Calculations on the dissociation of adsorbed CH₃CH₂OH into adsorbed CH₂CH₂OH and H on F-precovered Ru(0001) (11.8 F atoms per nm²) (surface cell area 1.02 nm²) with harmonic transition-state theory on optB88-vdW//rev-vdW-DF2 (remark: the same calculation in rev-vdW-DF2 missed its lab check on clean surfaces' barriers; the barrier may be too high, as the path starts above the reactants' lowest state; any barrier to entering the layer is left out) yield a log10 of the reaction probability per collision from the gas (300 °C, if the layer doesn't block it) of -6.9. With harmonic transition-state theory on r2SCAN+rVV10//rev-vdW-DF2, we obtain for the surface reaction HCOOH_ads → CHOH_ads + O_ads on Mo(110) with 2.7 × 10¹⁴ cm⁻² of preadsorbed CH₂CHCH₂ (surface cell area 1.12 nm²) (remark: the same calculation in rev-vdW-DF2 missed its lab check on clean surfaces' barriers; any barrier to entering the layer is left out) a log10 of the reaction probability per collision from the gas (300 °C, if the layer doesn't block it) of 0.0. Calculations on the surface reaction HCHO_ads → CH₂_ads + O_ads on Rh(111) with 3.0 × 10¹⁴ cm⁻² of preadsorbed PF₃ (surface cell area 1.01 nm²) with harmonic transition-state theory on optB88-vdW//rev-vdW-DF2 (remark: the same calculation in rev-vdW-DF2 missed its lab check on clean surfaces' barriers; any barrier to entering the layer is left out) yield a log10 of the reaction probability per collision from the gas (300 °C, if the layer doesn't block it) of -3.3.